{"formula": "germanium (Ge)", "case": "substitutional cobalt dopant, neutral, 1 unpaired electron, 1e20 defects/cm³", "xc": "r2SCAN + T-matrix and Boltzmann transport", "remark": "this method missed its lab check; leaves out scattering by the defect's spin or reorientation", "average phonon-defect relaxation rate 1/τ at 0.5 THz, force-constant change only [ns⁻¹]": 0.14, "average phonon-defect relaxation rate 1/τ at 1 THz, force-constant change only [ns⁻¹]": 2.9, "average phonon-defect relaxation rate 1/τ at 1.5 THz, force-constant change only [ns⁻¹]": 36, "average phonon-defect relaxation rate 1/τ at 2 THz, force-constant change only [ns⁻¹]": 63, "average phonon-defect relaxation rate 1/τ at 3 THz, force-constant change only [ns⁻¹]": 58, "average phonon-defect relaxation rate 1/τ at 4 THz, force-constant change only [ns⁻¹]": 17}
{"formula": "cubic BAs", "sg": "F-43m", "case": "interstitial Si, neutral, 1e20 defects/cm³", "xc": "r2SCAN + T-matrix and Boltzmann transport", "remark": "this method missed its lab check; its structure depends on the supercell's size", "average phonon-defect relaxation rate 1/τ at 1.5 THz, force-constant change only [ns⁻¹]": 9.4, "average phonon-defect relaxation rate 1/τ at 2 THz, force-constant change only [ns⁻¹]": 80, "average phonon-defect relaxation rate 1/τ at 3 THz, force-constant change only [ns⁻¹]": 110, "average phonon-defect relaxation rate 1/τ at 4 THz, force-constant change only [ns⁻¹]": 130, "average phonon-defect relaxation rate 1/τ at 6 THz, force-constant change only [ns⁻¹]": 79, "average phonon-defect relaxation rate 1/τ at 8 THz, force-constant change only [ns⁻¹]": 77}